Simulation summary

Crystal & Symmetry & Case & Functional & Result \\
\hline
In3AlP2As2 & C2 & - & LDA & calculated smallest direct gap 0.729 eV \\
CuAg₃Cl₂Br₂ & R-3m, rhombohedral & external pressure of 3 GPa & GFN1-xTB (tight binding) & volume 21 Å³ per atom \\